Simulation summary

Within rSCAN, SiTe (Fm-3m) (remark: doubtful: it includes the strain energy of another functional's geometry) is found to have an energy relative to the Cmc21 structure of 313.4 meV/atom.

Within PET-MAD-S 1.6 (machine-learned potential), Cu2GeS3 (Imm2) is found to have an energy relative to the Cmc21 structure of -1.880 meV/atom.